TS1 (GaCl2(H2O)-NH2 + HCl, Ga–N cleavage, GaN cluster model, aq.) (3 further explicit waters, etchant at 1 mol/L, its parts already together, a path on which the metal first binds the new group; at this point: Ga-Cl forms) was studied in ωB97M-V/SMD//B3LYP-D4, where its Ga-N Wiberg bond order (bond to the leaving group) equals 0.45 and its Ga-Cl Wiberg bond order (forming bond) equals 0.24.
Ga(NH2)2(NH3)-NHGa(NH2)2(NH3) (GaN cluster model) + HF + H3O⁺ at TS1 of aqueous Ga-N bond cleavage (3 further explicit waters, etchant at 1 mol/L, its parts already together, a path on which the metal first binds the new group; at this point: Ga-F forms) was studied in ωB97M-V/SMD//B3LYP-D4, where its Ga-N Wiberg bond order (bond to the leaving group) equals 0.56, its intrinsic atomic orbital charge on the central Ga equals 1.25 e, its intrinsic atomic orbital charge on the leaving N equals -0.92 e and its Ga-F Wiberg bond order (forming bond) equals 0.10.